Computed values

r2SCAN+rVV10 predicts that monoclinic MnFeTe4 (P2/m, monoclinic) has a density of 6.76 g/cm³.
r2SCAN+U gives GaV2O6 (Cm) a density of 3.97 g/cm³.
r2SCAN gives orthorhombic Ca8Mg2Al (Imm2, orthorhombic) a density of 1.68 g/cm³.
r2SCAN predicts that Ta8Al (I4/mmm) has a density of 15.3 g/cm³.
r2SCAN gives rhombohedral Bi6GaO12 (R-3, rhombohedral) a density of 9.16 g/cm³.
r2SCAN+rVV10 gives monoclinic C7H6K3N3O4PbS3 (P2_1/m, monoclinic) a density of 2.43 g/cm³.
r2SCAN predicts that monoclinic GdB12H12 (Cc, monoclinic) has a density of 2.17 g/cm³.
r2SCAN predicts that tetragonal La2TiPd3Sn4 (P-4m2, tetragonal) has a density of 8.05 g/cm³.
r2SCAN predicts that tetragonal SrBe(OH)4 (I4_1/acd, tetragonal) has a density of 2.84 g/cm³.
r2SCAN+rVV10 predicts that tetragonal SrZnSb2 (P4/nmm, tetragonal) has a density of 6.00 g/cm³.
r2SCAN gives tetragonal NdNi2Sb2 (P4/nmm, tetragonal) a density of 8.49 g/cm³.
r2SCAN gives hexagonal SrLa2Ge6 (P6/mmm, hexagonal) a density of 6.02 g/cm³.
r2SCAN predicts that tetragonal Cs2Pd4U6S17 (P4/mnc, tetragonal) has a density of 6.23 g/cm³.
r2SCAN+rVV10 predicts that Ba2GeTeSe5 (Cmc21) has a density of 5.35 g/cm³.
r2SCAN gives tetragonal Mn2NiGa (I-4m2) a density of 7.72 g/cm³.
Experimentally, BaTiO3 (tetragonal perovskite, P4mm) has a density of 6.016 g/cm³ (ceramic, X-ray (theoretical) density from measured unit cell volume, X-ray diffraction). r2SCAN gives orthorhombic BaTiO3 (C222_1, orthorhombic) a density of 5.81 g/cm³.
In experiments on CeGa6 (P4/nbm), the density is 6.59 g/cm³ (PuGa6 type, X-ray density, X-ray diffraction). r2SCAN predicts that CeGa6 (P4/nbm) has a density of 6.65 g/cm³.
r2SCAN predicts that orthorhombic MgTi5In2 (Amm2, orthorhombic) has a density of 5.40 g/cm³.
r2SCAN+U gives orthorhombic CoFeF4 (Pnc2, orthorhombic) a density of 4.44 g/cm³.
r2SCAN gives Sr2Ca3 (Fdd2) a density of 2.02 g/cm³.
r2SCAN+rVV10 gives triclinic C12H28Cs2MgN12O22 (P-1, triclinic) a density of 2.21 g/cm³.
r2SCAN predicts that tetragonal CaZn2Ge2 (I4/mmm, tetragonal) has a density of 5.47 g/cm³.
r2SCAN+U gives rhombohedral NiTi3Sb2(PO4)6 (R3, rhombohedral) a density of 3.54 g/cm³.
r2SCAN+U gives double perovskite Sr2FeSbO6 (P2_1/c, monoclinic) a density of 5.97 g/cm³.
r2SCAN+U gives Ba2YV3O8 (Pmmm) a density of 5.86 g/cm³.
Experimentally, Sr2NiWO6 (tetragonal double perovskite, I4/m) has a density of 6.97 g/cm³ (powder, nanostructure, 292 K, X-ray density, nanocrystalline, 49 nm crystallites, XRD Rietveld refinement). r2SCAN+U gives tetragonal Sr2NiWO6 (I4/m, tetragonal) a density of 6.94 g/cm³.
r2SCAN predicts that trigonal Zr6C2N (P-31m, trigonal) has a density of 6.33 g/cm³.
r2SCAN+rVV10 gives Ag2AlSbTe4 (I-4) a density of 5.44 g/cm³.
r2SCAN+rVV10 predicts that monoclinic C7H9CuMo3N5O10 (P2_1/m, monoclinic) has a density of 3.00 g/cm³.
r2SCAN gives tetragonal Zr4CoSi (P4/mcc, tetragonal) a density of 6.59 g/cm³.
r2SCAN gives tetragonal LaCuON (P4/nmm, tetragonal) (remark: elastically unstable) a density of 6.70 g/cm³.
r2SCAN+U gives monoclinic Mn3Cr3Sb2O16 (Cm, monoclinic) a density of 5.13 g/cm³.